1. Sc2Pd3Al3 in P-4m2, +2.25% biaxial strain in the (001) plane, other dimensions held: GGA-PBEsol mean distance to the nearest neighbour 2.831 Å, shortest distance from Sc to its first shell of neighbours 2.830 Å, longest distance from Sc to its first shell of neighbours 2.945 Å
2. C54 TiSi2 in Fddd, +2.4% biaxial strain in the (001) plane, other dimensions held: GGA-PBE mean distance to the nearest neighbour 2.562 Å, shortest distance from Ti to its first shell of neighbours 2.576 Å, longest distance from Ti to its first shell of neighbours 2.846 Å
3. SnS, 2D sheet: GGA-PBEsol mean distance to the nearest neighbour 2.556 Å, height between the outermost atoms 2.841 Å, lattice constant a 4.036 Å, lattice constant b 4.088 Å, mean distance from the S site to its 5 nearest neighbours 2.823 Å
4. Cd2SrAs2 in P-3m1, in the SrCd2Sb2 lattice: GGA-PBE mean distance to the nearest neighbour 3.005 Å, mean distance from the As site to its 7 nearest neighbours 3.137 Å